Computed values

crystal  case  functional  remark  result
gas-phase dissociative electron attachment e⁻ + Se(OMe)2 → Se(OMe)⁻ + OCH3  -  CCSD(T)//ωB97X-D3(BJ)  not checked against measurements  thermochemical onset at 0 K 0.65 eV
Si(100)-(2×1), with one Cl on each dimer atom  etch step (*O)(*Si)(*SiCl)SiCl + Cl2(g) → (*O)(*Si)SiCl2 + *SiCl2 (Cl2 breaking the Si-Si dimer bond; O inserted in one of its back bonds), 1.18 nm² cell  HSE06-D3(BJ)//r2SCAN+rVV10 with a ωB97M-V cluster correction  r2SCAN+rVV10 missed its lab check on barriers; a lower path may exist  activation energy E$_{a}$ with respect to the adsorbed reactant state 1.02 eV; transition state energy E$_{TS}$ referenced to the free reactants 0.83 eV; overall E$_{a}$ (max. rise from any state to a later state) 1.02 eV
Si(CH3)3N(CH3)2(ads) on clean Ni(111)  molecular adsorption, coverage 1.20 nm⁻²  r2SCAN+rVV10  -  shortest N_ads–Ni_surf bond distance 2.20 angstrom; largest Si-N bond length change upon adsorption 0.079 angstrom; largest C-N bond length change upon adsorption 0.030 angstrom; largest Si-C bond length change upon adsorption -0.011 angstrom
Co + Os system (two neutral atoms in free space)  head-on impact, CM-frame energies, lowest electronic state obtained  scalar-relativistic Hartree-Fock  not checked against measurements  apsis of the collision at 300 eV 0.855 angstrom; apsis of the collision at 1000 eV 0.647 angstrom; apsis of the collision at 3000 eV 0.4712 angstrom
incoming H atom adsorbed on Rh(111) with 6.0 O per nm² already on the surface  1.01 nm² of surface per periodic cell  r2SCAN+rVV10//rev-vdW-DF2  the same calculation in rev-vdW-DF2 missed its lab check on clean surfaces; the slab's lower magnetic state isn't used  energy of formation from H$_{2}$(g) -0.42 eV; weakening of adsorption relative to the clean surface (positive if weaker) 0.21 eV
Li + O system (two neutral atoms in free space)  energy: CM frame, scattering: classical, potential: repulsive part, state: lowest found  scalar-relativistic LDA  not checked against measurements  MTCS at 100 eV 0.783 Å²; MTCS at 300 eV 0.348 Å²; MTCS at 1000 eV 0.122 Å²; MTCS at 3000 eV 0.0353 Å²
gas-phase dissociation tBu-dad⁺ → (CH3)3CNCH⁺ + (CH3)3CNCH  parent molecule: 1,4-di-tert-butyl-1,4-diazabutadiene  ωB97M-V//ωB97X-D3(BJ)  not checked against measurements; the ion is at best metastable  D(0 K) 1.34 eV
amorphous indium gallium zinc oxide with an atomic ratio of In:Ga:Zn = 10:1:1  O atom (bonded to 2 In and 1 Zn; 3.10 Å from the defect) at interstitial H (charge -1; as a hydroxyl; nearest metals Zn at 2.5 Å, In at 2.6 Å, In at 2.6 Å, In at 3.0 Å and In at 3.3 Å)  HSE06 on r2SCAN geometries  such values missed their lab check; a learned potential made the glass; it may ionize in a larger cell; metals trap two of the electrons, and in HSE06 such forms are almost never as stable as charge +1  ¹⁷O quadrupolar coupling constant C_Q 5.25 MHz
orthorhombic iridium monosilicide  -  TASK  not checked against measurements; the lattice has imaginary phonons at 295 K in one or more functionals  ρλ along the a axis at constant λ 67.0 ×10⁻¹⁶ Ω m²; (ρ₀λ)_b, constant mean free path 8.06 ×10⁻¹⁶ Ω m²; ρλ along the c axis at constant λ 25.5 ×10⁻¹⁶ Ω m²; direction-averaged ρ₀λ product (constant mean free path approximation) 16.8 ×10⁻¹⁶ Ω m²
Ne + Kr system (two neutral atoms in free space)  energy: CM frame, scattering: classical, potential: repulsive part, state: lowest found  scalar-relativistic CCSD(T)  the same calculation in r2SCAN missed its lab check on noble gases' repulsion below 80 eV  MTCS at 100 eV 3.06 Å²; MTCS at 300 eV 1.75 Å²; MTCS at 1000 eV 0.852 Å²; MTCS at 3000 eV 0.382 Å²
AlN (wurtzite), La content 25% of all cation sites, La in alternate (0001) layers only  Al$_{36}$La$_{12}$N$_{48}$ periodic cell, no epitaxial constraint, relaxed lattice  DFT-r2SCAN  not checked against measurements  a lattice parameter 3.313 angstrom; lattice constant c 5.397 angstrom
freestanding (201)-oriented antipolar Pbca HfO$_{2}$ thin film with a thickness of 12 cation layers  indices based on a 10.0 × 5.2 × 5.0 Å unit cell, bare surfaces  one-shot HSE06 on r2SCAN+rVV10 orbitals and geometries  not checked against measurements; the k-mesh can miss a band edge  mean ionization potential (IP) of the top and bottom surfaces 6.89 eV; E$_{vac}$ − E$_{CBM}$ averaged over both faces 1.55 eV; computed E$_{gap}$ (counting any surface states) 5.33 eV
adsorbate-free β-Si$_{3}$N$_{4}$(10$\bar{1}$0)  surface N atom (bonded to H and 2 Si; 0.1 Å below the adsorbate-free surface's top heavy atom) beside reacted HF (split into F (on Si) and H (on N)), coverage = 0.76/nm2  HSE06 ΔSCF on r2SCAN+rVV10 geometries  its lab check passed, but had no case like this; other products may be lower  N 1s BE (vs. E$_{vac}$ of the adsorbate-free surface, one-point calibration to experiment) 403.45 eV; E$_{B}$(N 1s) − E$_{B}$(substrate N 1s) -0.14 eV
sinoite (disilicon dinitride oxide)  C atom occupying a N lattice site (C$_{\mathrm{N}}$), charge 0, spin 1/2, about C1 symmetry, nucleus: Si with 1 O at 1.62 Å, 2 N at 1.72 to 1.73 Å and 1 C at 1.81 Å, 1.81 Å from the atom with the most spin  DD-PBE0 on HSE06 geometries  the isotropic part lacks core polarization  isotropic HFCC of ²⁹Si 35.6 MHz; ²⁹Si anisotropic hyperfine parameter b (with A∥ = a + 2b) -1.27 MHz
a 3-atom Ru cluster on bare NiSi(010), in the setting Pnma, whose b is the shortest axis  lowest form found, including any reaction with the surface  r2SCAN+rVV10  this method missed its lab check; may include a change of the surface itself; it reacts with the surface, and a lower structure may well be missing; the thin slab distorts; the surface is metastable, as it has a lower form  cluster binding energy per atom vs. separated adatoms on the surface (positive = bound) -0.05 eV; energy per atom above the bulk-metal reference -0.30 eV; binding energy per atom relative to free atoms (positive = bound) 6.97 eV
step NH$_{3}$* + F* → NH$_{2}$* + HF* on CoSi$_{2}$(111) with Si termination  -  harmonic transition-state theory on RPBE//rev-vdW-DF2  -  log10 of the reverse reaction rate per site in s⁻¹ at unit coverages and 300 °C 9.0